DFT results

Within HSE06, Cs2CaSc2S5 (R3m) is found to have a theoretical band gap of 1.76 eV.
Within HSE06, rhombohedral Bi4Te3Se3 (R3m) is found to have a theoretical band gap of 0.63 eV.
tetragonal K2HgSnTe4 (I-42m) was studied in HSE06, where its theoretical band gap equals 1.27 eV.
Within HSE06, monoclinic Tl2HgTe2 (P21/c) is found to have a theoretical band gap of 0.81 eV.
Experiment gives CsH (Fm-3m) a band gap of 4.4 eV (at zero pressure). CsH (I4/mcm) was studied in HSE06, where its theoretical band gap equals 3.08 eV.
Within r²SCAN+U, tetragonal LiV4OF7 (P4mm) is found to have a theoretical band gap of 0.37 eV.
LiPtCrO4 (Imma) was studied in HSE06, where its theoretical band gap equals 3.30 eV.
Within HSE06, trigonal HfSnCl6 (P312) is found to have a theoretical band gap of 4.20 eV.